{"formula": "SrIn12Bi6", "sg": "R-3", "xc": "r2SCAN+rVV10", "⟨q_Bader⟩(Sr) [e]": 1.32, "⟨q_Bader⟩(In) [e]": 0.10, "⟨q_Bader⟩(Bi) [e]": -0.42}